YTi2Ni9 (P4/mmm, No. 123) was studied in r²SCAN, where its electrons per atom (filled shells, Y 4d) equals 2.6, its band centre from the Fermi level (filled shells, Y 4d) equals -2.76 eV, its electrons per atom (filled shells, Ti 3d) equals 2.9, its band centre from the Fermi level (filled shells, Ti 3d) equals -2.66 eV, its electrons per atom (filled shells, Ni 3d) equals 8.9 and its band centre from the Fermi level (filled shells, Ni 3d) equals -1.89 eV.
Within r²SCAN, Li2ScPuSe4 (P2/m, No. 10) is found to have an electrons per atom (filled shells, Sc 3d) of 1.6, an electrons per atom (filled shells, Pu 6d) of 2.2, an electrons per atom (filled shells, Pu 5f) of 5.3, a band centre from the valence band top (filled shells, Pu 5f) of -0.90 eV, an electrons per atom (filled shells, Se 4p) of 4.8 and a band centre from the valence band top (filled shells, Se 4p) of -2.94 eV.
Within r²SCAN+rVV10, indium dichloride (Pnna, No. 52) is found to have an electrons per atom (filled shells, In 5s) of 1.4, a band centre from the valence band top (filled shells, In 5s) of -3.05 eV, an electrons per atom (filled shells, In 5p) of 1.0, an electrons per atom (filled shells, Cl 3p) of 5.4 and a band centre from the valence band top (filled shells, Cl 3p) of -2.74 eV.
La2Pd4CuAs3 (P-4m2, No. 115) was studied in r²SCAN, where its electrons per atom (filled shells, Cu 3d) equals 9.8, its band centre from the Fermi level (filled shells, Cu 3d) equals -2.63 eV, its electrons per atom (filled shells, As 4s) equals 1.6, its band centre from the Fermi level (filled shells, As 4s) equals -11.70 eV, its electrons per atom (filled shells, As 4p) equals 3.7 and its band centre from the Fermi level (filled shells, As 4p) equals -3.76 eV.
Within r²SCAN+rVV10, C13H13N (P2_1, No. 4) is found to have an electrons per atom (filled shells, C 2p) of 2.9, a band centre from the valence band top (filled shells, C 2p) of -4.53 eV, an electrons per atom (filled shells, H 1s) of 0.7, a band centre from the valence band top (filled shells, H 1s) of -5.07 eV, an electrons per atom (filled shells, N 2p) of 3.6 and a band centre from the valence band top (filled shells, N 2p) of -2.94 eV.
Within r²SCAN, Y3RuSi3 (C2/m) is found to have an electrons per atom (filled shells, Y 4d) of 2.1, a band centre from the Fermi level (filled shells, Y 4d) of -2.19 eV, an electrons per atom (filled shells, Ru 4d) of 7.5, a band centre from the Fermi level (filled shells, Ru 4d) of -2.52 eV, an electrons per atom (filled shells, Si 3p) of 2.9 and a band centre from the Fermi level (filled shells, Si 3p) of -2.98 eV.
VRu4Ga3 (I4/mmm, No. 139) was studied in r²SCAN, where its electrons per atom (filled shells, Ga 4p) equals 2.1 and its band centre from the Fermi level (filled shells, Ga 4p) equals -3.85 eV.
La8PtIn2 (C2/m) was studied in r²SCAN, where its electrons per atom (filled shells, La 5d) equals 2.3, its band centre from the Fermi level (filled shells, La 5d) equals -1.36 eV, its electrons per atom (filled shells, La 4f) equals 0.1, its band centre from the Fermi level (filled shells, La 4f) equals -1.08 eV, its electrons per atom (filled shells, Pt 5d) equals 8.8 and its band centre from the Fermi level (filled shells, Pt 5d) equals -3.72 eV.
Within r²SCAN, barium tellurate (I4_1/a, No. 88) is found to have an electrons per atom (filled shells, O 2p) of 5.1 and a band centre from the valence band top (filled shells, O 2p) of -1.40 eV.
Within r²SCAN+rVV10, Rb4La3YS8 (R-3m, No. 166) is found to have an electrons per atom (filled shells, Rb 4p) of 6.0, a band centre from the valence band top (filled shells, Rb 4p) of -9.83 eV, an electrons per atom (filled shells, La 5d) of 1.7, an electrons per atom (filled shells, La 4f) of 0.2, a band centre from the valence band top (filled shells, La 4f) of -0.59 eV and an electrons per atom (filled shells, Y 4d) of 1.7.
Within r²SCAN, rhombohedral K2Sn2O3 (R-3m) is found to have an electrons per atom (filled shells, O 2p) of 5.1 and a band centre from the valence band top (filled shells, O 2p) of -3.54 eV.
C13H14BrNO3S (P-1) was studied in r²SCAN+rVV10, where its electrons per atom (filled shells, C 2p) equals 2.9, its band centre from the valence band top (filled shells, C 2p) equals -4.25 eV, its electrons per atom (filled shells, H 1s) equals 0.6, its band centre from the valence band top (filled shells, H 1s) equals -5.53 eV, its electrons per atom (filled shells, O 2p) equals 4.9 and its band centre from the valence band top (filled shells, O 2p) equals -2.71 eV.
V2RhPd (P4/mmm, No. 123) was studied in r²SCAN, where its electrons per atom (filled shells, V 3d) equals 3.8, its band centre from the Fermi level (filled shells, V 3d) equals -1.73 eV, its electrons per atom (filled shells, Rh 4d) equals 8.3, its band centre from the Fermi level (filled shells, Rh 4d) equals -3.04 eV, its electrons per atom (filled shells, Pd 4d) equals 9.1 and its band centre from the Fermi level (filled shells, Pd 4d) equals -4.08 eV.
Within r²SCAN+rVV10, C25H32F6NO2PRu (P1) is found to have an electrons per atom (filled shells, F 2p) of 5.6 and a band centre from the valence band top (filled shells, F 2p) of -4.89 eV.
Within r²SCAN, NbMo5 (C2/m, No. 12) is found to have an electrons per atom (filled shells, Nb 4d) of 4.2, a band centre from the Fermi level (filled shells, Nb 4d) of -2.61 eV, an electrons per atom (filled shells, Mo 4d) of 5.2 and a band centre from the Fermi level (filled shells, Mo 4d) of -2.73 eV.
MnRh3 (Pm-3m, No. 221) was studied in r²SCAN, where its electrons per atom (filled shells, Mn 3d) equals 5.5, its band centre from the Fermi level (filled shells, Mn 3d) equals -2.75 eV, its electrons per atom (filled shells, Rh 4d) equals 8.3 and its band centre from the Fermi level (filled shells, Rh 4d) equals -2.78 eV.